Computed values

| formula | system | functional | shortest Li-O distance (center to ligand) [Å] | longest Li-O distance (center to ligand) [Å] | O-Li-O angle [degrees] |
|---|---|---|---|---|---|
| gaseous Li(OAc)⁺ | doublet, cation of: (acetato)lithium | ωB97X-D3(BJ) | 2.050 | 2.102 | 58 |